[r2SCAN+U] Li7Fe7Mo2O16 (C2/m, no. 12): mass density = 4.83 g/cm3
[r2SCAN] KVO3 (C2/m, no. 12): E_form = -2.50 eV per atom; vs lab value: KVO3 (orthorhombic, Pbcm): formation enthalpy -1170 kJ/mol, or -2.425 eV/atom
[PBE] Sc2CoNi (Fm-3m, no. 225): atomic volume = 15.5 Å3/atom
[r2SCAN] YTl2 (Imma): magnetization M = 0.00 μ_B/atom